Simulation summary

formula & space group & case & theory & remark & result \\
\hline
CuAl2 & I4/mcm & La migration by the vacancy mechanism, on Al's site, paired with a vacancy of Al & RPBE on r²SCAN geometries & not checked against measurements; an upper bound; activation energies built on it missed their lab check & migration barrier (within the (110) plane) 2.00 eV; upper bound on the migration barrier (in all three dimensions) 2.16 eV; top of the highest hop in which the guest moves (above the lowest guest-vacancy pair) 1.67 eV \\
Hf & P6$_{3}$/mmc, #194 & manganese interstitial migration & RPBE on r²SCAN geometries & not checked against measurements; activation energies built on it missed their lab check & migration barrier (along [001]) 0.19 eV; migration barrier (in all three dimensions) 0.38 eV \\
diffusion of the pair of substitutional Si and a vacancy on Ni sites along the Σ5 (310)[001] symmetric tilt grain boundary in CsCl-type NiAl & - & - & r2SCAN & not checked against measurements; a path might leave an antisite behind; a lower path may exist & migration barrier (along [1-30]) 3.64 eV \\
diffusion of the pair of substitutional P and a vacancy on Si sites in bulk tetragonal WSi2 & - & - & RPBE & the same calculation in r2SCAN missed its lab check & migration barrier 0.89 eV \\
OsAl & Pm$\bar{3}$m, #221 & vacancy-mediated lanthanum diffusion, initial configuration La on Os site plus V(Os), ground-state pair has La shifted to the Al site & optB86b-vdW on r²SCAN geometries & not checked against measurements; an upper bound; activation energies built on it missed their lab check & migration barrier (in all three dimensions) 2.91 eV; top of the highest hop in which the guest moves (above the lowest guest-vacancy pair) 0.96 eV \\
Nb4N3 & I4/mmm & Zn migration by the vacancy mechanism, on Nb's site, paired with a vacancy of Nb & optB86b-vdW on r²SCAN geometries & not checked against measurements; activation energies built on it missed their lab check & migration barrier (within the (001) plane) 3.43 eV; upper bound on the migration barrier (in all three dimensions) 4.18 eV; top of the highest hop in which the guest moves (above the lowest guest-vacancy pair) 1.29 eV \\
NbB$_{2}$ & P6/mmm, #191 & vacancy-mediated scandium diffusion, Nb-site substitutional–vacancy pair, vacancy also on the Nb site & PBEsol on r²SCAN geometries & not checked against measurements; activation energies built on it missed their lab check & migration barrier (within the (001) plane) 6.47 eV; upper bound on the migration barrier (in all three dimensions) 8.90 eV; top of the highest hop in which the guest moves (above the lowest guest-vacancy pair) 5.46 eV \\
Ta4N3 & I4/mmm & Mg migration by the interstitial mechanism, vacancy-ordered rock-salt structure & RPBE on r²SCAN geometries & not checked against measurements & migration barrier (within the (001) plane) 2.30 eV; upper bound on the migration barrier (in all three dimensions) 2.78 eV; solution energy at the highest saddle (against bulk Mg) 9.99 eV \\
fcc Ni & - & diffusion of the Co$_{\mathrm{Ni}}$-Va$_{\mathrm{Ni}}$ complex, path: the lowest for long-range travel & RPBE & - & migration barrier 1.08 eV \\
TiSi & Pnma, #62 & vacancy-mediated gold diffusion, Ti-site substitution plus Ti vacancy, b < c < a cell convention & optB86b-vdW on r²SCAN geometries & not checked against measurements; activation energies built on it missed their lab check & migration barrier (along [010]) 3.20 eV; upper bound on the migration barrier (in all three dimensions) 3.68 eV; top of the highest hop in which the guest moves (above the lowest guest-vacancy pair) 0.79 eV \\
diffusion of the pair of substitutional Mo and a vacancy on Al sites in bulk Al3Sc & - & - & r2SCAN & this method missed its lab check & migration barrier 2.04 eV \\
RhSi & Pnma, #62 & chromium interstitial migration, lattice constants ordered as b < a < c & optB86b-vdW on r²SCAN geometries & not checked against measurements & migration barrier (along [010]) 1.08 eV; migration barrier (within the (100) plane) 1.30 eV; migration barrier (in all three dimensions) 1.62 eV; solution energy at the highest saddle (against bulk Cr) 4.21 eV \\